With a learned potential, on a structure that the potential relaxed and DFT didn't, we obtain for Nb₂MgN₄ [Cmcm, no. 63] a volume by a learned potential, on a structure that it relaxed and DFT didn't of 10.98 Å³ per atom, a formation energy by a learned potential, on a structure that it relaxed and DFT didn't of -0.909 eV per atom and an energy above rivals by a learned potential, on a structure that it relaxed and DFT didn't of 137 meV per atom. With r2SCAN+rVV10, we obtain for NbCuTl₂S₄ [Fddd, no. 70] a magnetic moment of 0.0 μB/atom. Calculations on Co₂LaKO₅ [P4/mmm, no. 123] with r2SCAN+U+rVV10 yield a formation energy of -2.0 eV/atom. Calculations on CdMgCa₄P₄ [Cm, no. 8] with HSE06 yield a formation energy of -1.1 eV/atom. With r²SCAN, we obtain for ferroelectric orthorhombic HfO₂ a magnetic moment of 0.0 μB/atom. Calculations on MoCa₃N₄ [I-42m, no. 121] with PBE yield a volume of 17 Å³/atom. Calculations on CsAlSe₂O₆ [P6₃mc, no. 186] with PBE yield a magnetic moment of 0.0 μB/atom. Calculations on MnNiTeO₆ [P312, no. 149] with PBE yield a volume of 11 Å³/atom. With PBE+D3, we obtain for S₈N₄F₈ [I-4, no. 82] a formation energy of -0.4 eV/atom. With HSE06, we obtain for CdPbCs₂F₆ [Fm-3m, no. 225] a computed least direct gap of 5.99 eV. With r2SCAN+rVV10, we obtain for PON [P-1, no. 2] a density of 2.29 g/cm³ and a cohesive energy of 5.02 eV/atom. Calculations on SrRa₂Cl₆ [Immm, no. 71] with r2SCAN+rVV10 yield a density of 4.27 g/cm³ and a cohesive energy of 4.39 eV/atom.